{"formula": "(100)-oriented CdHg2Te2S surface", "sg": "No. 36", "xc": "r2SCAN+rVV10", "ionization energy [eV]": 5.54}
{"formula": "ZrRuP2 (zirconium ruthenium phosphide)", "sg": "No. 36", "xc": "r2SCAN+rVV10", "calculated band gap [eV]": 0.00}
{"formula": "PNF2", "sg": "No. 36", "xc": "AFQMC on cohesion (with the RPA's size correction)", "atomisation energy per atom calculated with AFQMC [eV atom⁻¹]": 4.38, "proportion of the cohesion energy arising from correlation effects [%]": 41}
{"formula": "Cu2HgO3 (copper mercury oxide)", "sg": "No. 15", "xc": "HSE06", "calculated band gap [eV]": 2.59}
{"formula": "BiMoO4 (bismuth molybdenum oxide)", "sg": "No. 119", "xc": "r2SCAN+rVV10", "calculated band gap [eV]": 0.00}
{"formula": "intermetallic YFe3Ir2", "sg": "No. 191", "xc": "r²SCAN", "incompressibility [GPa]": 154}
{"formula": "PtIrBr7 (platinum iridium bromide)", "sg": "No. 148", "xc": "r2SCAN+rVV10", "E_form [eV atom⁻¹]": -0.34}
{"formula": "Cu3As2 (copper arsenide)", "sg": "No. 72", "xc": "r2SCAN+rVV10", "D_calc [g/cm³]": 7.64, "energy relative to the most stable decomposition products [meV per atom]": 49, "cohesion energy [eV atom⁻¹]": 3.65, "N(E_F) [per eV per atom]": 0.43}
{"formula": "CaAg2F8 (calcium silver fluoride)", "sg": "No. 124", "case": "(211) face", "xc": "r²SCAN", "remark": "may be polar", "surface formation energy [J/m^2]": 0.44}
{"formula": "FeNiP", "sg": "P-62m", "xc": "r²SCAN", "D_calc [g/cm³]": 7.16, "energy relative to the most stable decomposition products [meV per atom]": 12, "cohesion energy [eV atom⁻¹]": 4.66, "N(E_F) [per eV per atom]": 0.42}
{"formula": "VBSeS3", "sg": "P-1", "xc": "r2SCAN+rVV10", "D_calc [g/cm³]": 3.31, "energy relative to the most stable decomposition products [meV per atom]": 54, "cohesion energy [eV atom⁻¹]": 4.53}
{"formula": "NiCo2SnO6 (nickel cobalt tin oxide)", "sg": "No. 146", "xc": "r2SCAN+U+rVV10", "max. atomic moment [μ_B]": 1.65, "μ_0M_s [T]": 0.12, "ferromagnetic stabilization energy relative to the lowest competing magnetic order [meV per magnetic atom]": -16}
{"formula": "intermetallic NbV6W2", "sg": "No. 164", "xc": "r²SCAN", "magnetization M [μ_B/atom]": 0.00}
{"formula": "Cs6BeGe8 (cesium beryllium germanide)", "sg": "No. 42", "xc": "HSE06", "E_form [eV atom⁻¹]": -0.17}
{"formula": "Nb3Mn3BeSi2 (niobium manganese beryllium silicide)", "sg": "No. 189", "xc": "r²SCAN", "cell volume per atom [Å³ per atom]": 14.2}
{"formula": "Ba3Ti3O12B2", "sg": "No. 189", "xc": "HSE06", "calculated band gap [eV]": 3.76}